Computed values

## low-density a-InGaZnO4 model with ρ = 5.24 g·cm⁻³, O atom (bonded to 2 In and 1 Ga; 4.00 Å from the defect) at an O vacancy (charge +2; the missing O was bonded to 1 In and 3 Zn; nearest metals In at 2.2 Å, Zn at 2.3 Å, Zn at 2.4 Å, Zn at 2.5 Å and Ga at 3.6 Å)
HSE06 on r2SCAN geometries results
remark: such values missed their lab check; a learned potential made the glass; includes a lasting rearrangement of the glass
quadrupole coupling C_Q of ¹⁷O: 2.29 MHz